DFT results

Q: What does r2SCAN give for As₂NbNi₉ (space group P4/mmm, tetragonal)?
A: The absolute value of the nuclear quadrupole coupling constant of arsenic is 10.8 MHz and the highest ν_NQR(As) is 5.39 MHz.

Q: What does r2SCAN give for Nb₆TaTi (space group Amm2, orthorhombic)?
A: The absolute value of the nuclear quadrupole coupling constant of tantalum is 83.6 MHz and the highest ν_NQR(Ta) is 17.9 MHz.